* 4H-SiC with aluminum doping of 10^20.2 cm⁻³ for a growth temperature of 2200 °C and an anion share of 0.8: our DFT code (r2SCAN) (remark: in holes, at the solubility limit) log10 of the doping limit per cm³ 20.62
* WS2 with 10^20.7 niobium dopant atoms per cubic centimetre, synthesized at 1100 °C with the anion share set to 0.55: our DFT code (r2SCAN) (remark: in holes, at the solubility limit) log10 of the doping limit per cm³ 20.73
* ZnTe with 10^19.4 lithium dopant atoms per cubic centimetre, synthesized at 800 °C with the anion share set to 1: HSE (33% exact exchange) defect energies in mass action (remark: in holes, at the solubility limit) log10 of the doping limit per cm³ 19.41
* beryllium-doped BP with a dopant concentration of 10^19.4 cm⁻³, annealed at 575 °C after growth at 1100 °C, an anion share of 0.5 and a hydrogen partial pressure of 10^−3 bar: our DFT code (r2SCAN) (remark: in holes, at the solubility limit) log10 of the doping limit per cm³ 19.13
* SnSe with 10^19.6 sodium dopant atoms per cubic centimetre, synthesized at 700 °C with the anion share set to 1: VASP (PBEsol) (remark: in holes, at the solubility limit) log10 of the doping limit per cm³ 20.87
* GaAs with 10^20.1 beryllium dopant atoms per cubic centimetre, synthesized at 900 °C with the anion share set to 0.56: VASP (PBEsol with hybrid band edges) (remark: in holes, at the solubility limit) log10 of the doping limit per cm³ 20.16
* GaAs with 10^18.85 magnesium dopant atoms per cubic centimetre, synthesized at 900 °C with the anion share set to 0.54: VASP (PBEsol) (remark: in holes, at the solubility limit) log10 of the doping limit per cm³ 19.80
* GaSb with 10^20.25 zinc dopant atoms per cubic centimetre, synthesized at 700 °C with the anion share set to 1: VASP (PBEsol with hybrid band edges) (remark: in holes, at the solubility limit) log10 of the doping limit per cm³ 20.49
* Ge:Ga ([Ga] = 10^20.11 cm⁻³) grown at 600 °C: VASP (PBEsol with hybrid band edges) (remark: in holes, at the solubility limit) log10 of the doping limit per cm³ 20.39
* ZnTe with 10^17.4 arsenic dopant atoms per cubic centimetre, synthesized at 420 °C with the anion share set to 0.2: VASP (PBEsol with hybrid band edges) (remark: in holes, at the solubility limit) log10 of the doping limit per cm³ 17.66
* GaAs, doped with 10^19.5 cm⁻³ Zn, grown at 750 °C with anion share 0.6 and 10^−1 bar of hydrogen, annealed at 400 °C: HSE (33% exact exchange) defect and phase energies with PBEsol corrections in mass action (remark: in holes, at the solubility limit) log10 of the doping limit per cm³ 19.90
* Si, doped with 10^19.75 cm⁻³ Ga and 10^16 cm⁻³ P, grown at 1200 °C with 10^−4 bar of hydrogen, annealed at 600 °C: HSE (25% exact exchange in Si, 33% in Ge) defect energies with mass action (remark: in holes, at the solubility limit) log10 of the doping limit per cm³ 20.06